Formula	Symmetry	Case	Method	Remark	Result
ZrSn2S6	-	freestanding sheet	DFT (PBE)	-	lattice constant a 3.689 Å; lattice constant b 19.34 Å; height between the outermost atoms 2.970 Å
Y3Si2I (11-20) surface	P-3m1, #164	4.1 Å film	DFT (PBE)	doubtful: it includes the strain energy of another functional's geometry	surface energy 1.0 J/m²
TaSi3C4	P3m1, #156	v(Ta)^{×} defect, 32-atom cell	DFT (PBEsol)	-	mean outward shift of the defect site's first shell of neighbours 0.029 Å; largest shift of a host atom 0.145 Å
zinc-blende Sn0.5Ge0.5	-	F(i)^{×} defect, 32-atom cell, Sn-rich	SCAN	doubtful: it includes the strain energy of another functional's geometry	formation energy -2.0 eV
ordered Mg0.5Zn0.5O	P3m1, #156	v(Mg)^{×} defect (site 1 of 3), 36-atom cell, from the pure elements	PET-OMat-S (machine-learned potential)	-	formation energy 8.0 eV
MgSn2O3	Cmme, #67	-	PBE+D3(BJ)	-	formation energy -1.6 eV per atom
Ba2TiSnO6	Fm-3m, #225	v(Ba)^{×} defect, 30-atom cell	DFT (PBEsol)	doubtful: the moment doesn't fit the electron count, so bands are partly filled on this k-mesh	net spin moment of the cell 0.947 μB; largest spin moment on one atom 0.075 μB
PtTe2 (11-20) surface	P-3m1, #164	10.1 Å film	DFT (PBEsol)	-	density of states within about 0.2 eV of the Fermi level 0.424 states/eV per atom